DFT results

[r2SCAN+rVV10] CaB₂GeO₆ (R3̄), point defect Ga_Ge, 1 in 4: total magnetization of the cell = 1 μ_B, largest atomic spin magnetic moment = 0.068 μ_B
[r2SCAN] Ca₂PdPtIn (C2): V/N = 22.8 Å³ per atom
[r2SCAN] HfAuAl (P6₃/mmc), neutral point defect V_Al, 36-atom cell, from the pure elements (remark: doubtful: the cell's symmetry or starting geometry may have kept it from a lower structure): defect formation energy = 1.88 eV
[r2SCAN] CoPTe(100) surface (Pmn2₁), 9.0 Å film: work function φ = 4.84 eV
[r2SCAN] HP3-SiS₂, point defect Fe_Si, 25% Fe: total magnetization of the cell = 4 μ_B, largest atomic spin magnetic moment = 3.193 μ_B
[r2SCAN] Zr₂Sn (I4/mcm): lattice parameter along the a axis = 6.939 Å, cell parameter along the c axis = 5.710 Å
[HSE06] RbCrSe₂(112̄0) surface (R3̄m), 7.6 Å film: largest atomic spin magnetic moment = 3.306 μ_B
[r2SCAN] InVSe₂(112̄0) surface (P6̄m2), 8.2 Å film: N(E) within ~0.2 eV of E_F = 0.542 states/eV per atom
[r2SCAN] Ba₂AuSb (P4/mmm), neutral point defect V_Au, 32-atom cell, from the pure elements: defect formation energy = 0.71 eV
[HSE06] Ag5F4Br (I4/m), (100) surface, 7.8 Å film (remark: doubtful: the cells may differ in a second way, such as a distortion that only some of them made, so their differences needn't come from the stated change): ionization energy = 6.38 eV
[optB88-vdW] Ba₂Cu₂Cd₂S₅ (C2/m): effective mass of electrons = 0.22 mₑ
[r2SCAN] La3RuTe (C2/m) (remark: doubtful: the cell's symmetry or starting geometry may have kept it from a lower structure): N(E) within ~0.4 eV of E_F = 0.669 states/eV per atom
[PBEsol] Ti₂Al₃(110) surface (P4/m), 8.9 Å film: γ_surf = 2.40 J m-2
[r2SCAN] ScZrSi (P4/nmm), neutral point defect V_Si, 24-atom cell, from the pure elements: defect formation energy = 3.29 eV
[PBEsol] VMo₁₁(001) surface (Immm), 19.8 Å film: N(E) within ~0.2 eV of E_F = 0.692 states/eV per atom
[CHGNet 0.3.0 (machine-learned potential)] Co2P2O7 (C2/m), (110) surface, 15.0 Å film: γ_surf = 0.19 J m-2
[r2SCAN+rVV10] PbAt₂ (R3̄m): lattice parameter along the a axis = 4.618 Å, cell parameter along the c axis = 43.73 Å, density = 7.738 g cm⁻³, ⟨d_NN⟩ = 3.317 Å, average layer-to-layer distance = 7.287 Å
[PET-MAD-S 1.6 (machine-learned potential)] IrSn₄ (P4/nbm): enthalpy of formation = -0.13 eV/atom
[r2SCAN] VNbCSn (P6̄m2), neutral point defect Vac_Nb, 32-atom cell: average nearest-neighbor outward relaxation at the defect site = -0.020 Å, max. displacement of host atoms = 0.119 Å
[HSE06] LiPb₂Cl₅ (P1): theoretical bandgap = 4.12 eV
[r2SCAN] Sc₃RhNi₂Sn₃(101̄0) surface (P6̄2m), 12.6 Å film: work function φ = 3.77 eV
[HSE06] Na₂AgAsS₄(100) surface (I4̄), 10.5 Å film: theoretical direct band gap = 2.693 eV
[PBEsol] LaIr (P63/mmc), (10-10) surface, 7.7 Å film: work function φ = 2.17 eV
[LDA] alpha-ZrI₂ (P2₁/m), 2D slab, 1 layer: E_vac − E_CBM = 3.93 eV
[r2SCAN+SOC] Y5CuGa4 (P4/mmm), (110) surface, 9.8 Å film: N(E) within ~0.2 eV of E_F = 0.594 states/eV per atom
[r2SCAN] zircon-type HoVO₄(110) surface, 7.5 Å film: E_vac − E_CBM = 4.91 eV
[PBEsol] CdSn₄Se₅(001) surface (I4/mmm), 14.7 Å film: theoretical bandgap = 0.00 eV
[HSE06] CsRb3C4O4 (Amm2): Rb–neighbour distance averaged over the 9 closest atoms = 3.092 Å
[rVV10] Zr₂TiSn₂Se₁₀ (P3m1), point defect In_Sn (site 1 of 2), 1 in 6: substitutional energy = 0.25 eV
[mTASK] Ni₂CuAl₃ (P4/mmm): N(E) within ~0.2 eV of E_F = 0.290 states/eV per atom
[r2SCAN] Ni₅Ge(100) surface (Cmmm), 5.3 Å film: net magnetization = 0.34 μB per atom
[BLYP] In4N2PSb (Amm2): N(E) within ~0.4 eV of E_F = 0.188 states/eV per atom